{"formula": "CoNiCu", "sg": "I4mm, #107", "case": "(110) face, 5.3 Å thick", "xc": "r²SCAN", "calculated Eg [eV]": 0.00}